When a single Ti adatom on monolayer MoTe2 (unreacted with the surface) is calculated with rev-vdW-DF2 (remark: the same calculation in r2SCAN+rVV10 missed its lab check), the adatom binding energy Eb, free-atom reference (positive = bound) is 2.02 eV.
We ran harmonic transition-state theory on optB88-vdW//rev-vdW-DF2 on the reaction H2* + Cl* → HCl* + H* on Al-terminated RuAl(100) precovered with 5.6 Cl per nm² (slab cell with a surface area of 1.07 nm²) (remark: the same calculation in rev-vdW-DF2 missed its lab check on clean surfaces' barriers; the search may have missed a lower arrangement of the layer) and found that its log10(kf/s⁻¹) at 200 °C, per site at unit coverages is 0.5, its log10(kf/s⁻¹) at 300 °C, per site at unit coverages is 2.6 and its log10(kf/s⁻¹) at 400 °C, per site at unit coverages is 4.0.